{"formula": "(101)-oriented alpha-cristobalite SiO2 with 4.9 Q3 Si-OH surface sites per nm²", "case": "band of the symmetric N-H stretch of NH2 bonded to Hf (one mode per cell) at the reacting site after the step O-HfCl3* + NH3 → O-HfCl2(NH2)* + HCl (earlier: HfCl4 binds at O-H and loses Cl as HCl), computational cell 1.6 nm² in area", "xc": "rev-vdW-DF2", "remark": "the product may have lower forms", "average length of the stretching bonds [Å]": 1.024}
{"formula": "(OH + H)/Si(100)-(2×1) with one pair on every dimer and all pairs oriented alike along the row", "case": "band of the Si-H stretch of SiH bonded to three Si (2 modes per cell) at the reacting site before the step O-H* + MoO2Cl2 → O-MoO2Cl* + HCl, computational cell 1.2 nm² in area", "xc": "r2SCAN+rVV10", "average length of the stretching bonds [Å]": 1.494, "k∥ (Cartesian, interatomic, along the bond) [eV/Å²]": 15.9}